Task: estimate the DFT (PBEsol) result for Ti4AuC2Sb (P-6m2).
Answer: electronic density of states near the Fermi level (within about 0.2 eV) 0.607 states/eV per atom, G_VRH 67.26 GPa, VRH Young's modulus 177.3 GPa, C11 256.2 GPa, C12 126.8 GPa and C13 101.6 GPa

Q: What does r2SCAN+SOC give for the (11-20) facet of Ag3Cu2Al2 (R3m) (slab thickness = 5.6 Å) (remark: doubtful)?
A: The electronic density of states near the Fermi level (within about 0.2 eV) is 0.285 states/eV per atom.

Task: estimate the r2SCAN meta-GGA result for the (100) facet of TaAlB (Cmcm) (slab thickness = 4.9 Å).
Answer: electronic density of states near the Fermi level (within about 0.2 eV) 0.567 states/eV per atom

Q: What does HSE06+D3(BJ) give for ScIBr (P21/m)?
A: The electronic density of states near the Fermi level (within about 0.2 eV) is 0.484 states/eV per atom.

Q: What does r2SCAN meta-GGA give for the (11-20) facet of SmPdP (P63/mmc) (slab thickness = 4.1 Å)?
A: The electronic density of states near the Fermi level (within about 0.2 eV) is 1.519 states/eV per atom, the DOS spin polarization near EF is 47.55 % and the largest local spin magnetic moment μ_spin is 5.442 μB.

Task: estimate the MS-PBEl result for the (001) surface of YbAu3 (Pmmn) (15.6 Å film) (remark: doubtful).
Answer: electronic density of states near the Fermi level (within about 0.2 eV) 0.318 states/eV per atom

Q: What does r2SCAN+rVV10 give for the (010) surface of CrPdAs (Pnma) (7.5 Å film)?
A: The electronic density of states near the Fermi level (within about 0.2 eV) is 0.510 states/eV per atom, the DOS spin polarization near EF is 18.40 % and the largest local spin magnetic moment μ_spin is 3.589 μB.

Task: estimate the DFT-LDA result for a (100) film of Nb2In5 (approximately 10 Å thick, with Ga on the outermost In sites).
Answer: electronic density of states near the Fermi level (within about 0.2 eV) 0.803 states/eV per atom

Task: estimate the HSE06 hybrid DFT result for the (11-20) surface of FeCo2Ni (R3m) (7.4 Å film) (remark: doubtful: the run may have ended in a false, metastable or unconverged electronic or spin state).
Answer: electronic density of states near the Fermi level (within about 0.2 eV) 0.189 states/eV per atom, DOS spin polarization near EF 13.58 % and largest local spin magnetic moment μ_spin 3.354 μB

Task: estimate the DFT-LDA result for a sheet of YGaI (P-3m1) (2 monolayers).
Answer: electronic density of states near the Fermi level (within about 0.2 eV) 0.250 states/eV per atom

Q: What does DFT (PBEsol) give for the (100) facet of TiPt8 (I4/mmm) (slab thickness = 4.1 Å)?
A: The electronic density of states near the Fermi level (within about 0.2 eV) is 1.922 states/eV per atom.

Q: What does r2SCAN+D3(BJ) give for the (100) surface of Zr4N3 (I4/mmm) (11.4 Å film)?
A: The electronic density of states near the Fermi level (within about 0.2 eV) is 0.468 states/eV per atom.

Task: estimate the optPBE-vdW result for a (101) film of MgTi2Ir2 (≈11-Å-thick layer with the outermost Ir substituted by Rh, indices in the ordered crystal's lattice basis).
Answer: electronic density of states near the Fermi level (within about 0.2 eV) 0.775 states/eV per atom

Q: What does PBEsol+SOC give for MnCu2Ga (Fm-3m)?
A: The electronic density of states near the Fermi level (within about 0.2 eV) is 0.333 states/eV per atom, the largest local spin magnetic moment μ_spin is 3.384 μB and the highest atom-resolved orbital moment mL in absolute value is 0.004 μB.

Task: estimate the HSE12s+SOC result for Ru4RhAl5 (P4/mmm).
Answer: electronic density of states near the Fermi level (within about 0.2 eV) 0.504 states/eV per atom

Task: estimate the optB86b-vdW result for the (001) surface of HfAs (Cmcm) (10.9 Å film).
Answer: electronic density of states near the Fermi level (within about 0.2 eV) 0.543 states/eV per atom

Q: What does DFT (PBEsol) give for the (11-20) facet of PdNi3In6 (P3m1) (slab thickness = 8.8 Å) (remark: doubtful)?
A: The electronic density of states near the Fermi level (within about 0.2 eV) is 0.449 states/eV per atom.

Q: What does rev-vdW-DF2 give for IrNiSe4 (C2/m)?
A: The electronic density of states near the Fermi level (within about 0.2 eV) is 0.433 states/eV per atom.

Q: What does TASK give for YCuSi (P63/mmc)?
A: The electronic density of states near the Fermi level (within about 0.2 eV) is 0.360 states/eV per atom.

Task: estimate the vdW-DF2 result for a (110) film of MnPd4Cu4 (roughly 11 angstroms thick, using the ordered phase's crystallographic axes).
Answer: electronic density of states near the Fermi level (within about 0.2 eV) 0.438 states/eV per atom, DOS spin polarization near EF -1.32 % and largest local spin magnetic moment μ_spin 3.558 μB

Q: What does HSE06 hybrid DFT give for the (100) facet of HfNb2VC4 (I4/mmm) (slab thickness = 8.9 Å)?
A: The electronic density of states near the Fermi level (within about 0.2 eV) is 0.233 states/eV per atom.

Q: What does HSE06 hybrid DFT give for a (100) film of ZrCoBC (about 10 Å thick (on the ordered crystal's own axes))?
A: The electronic density of states near the Fermi level (within about 0.2 eV) is 0.257 states/eV per atom.

Task: estimate the r2SCAN meta-GGA result for the (100) facet of MgPt2Ni (I4/mmm) (slab thickness = 3.9 Å) (remark: doubtful).
Answer: electronic density of states near the Fermi level (within about 0.2 eV) 0.828 states/eV per atom and DOS spin polarization near EF -40.28 %

Q: What does r2SCAN+SOC give for the (101) surface of Zr4CuAs (P4/mcc) (6.2 Å film)?
A: The electronic density of states near the Fermi level (within about 0.2 eV) is 1.149 states/eV per atom.